{"compound": "TiZrTaSe6", "system": "sheet, on the lattice of HfZrTaSe6", "method": "LDA", "remark": "doubtful", "electronic density of states near the Fermi level (within about 0.2 eV) [states/eV per atom]": 0.515}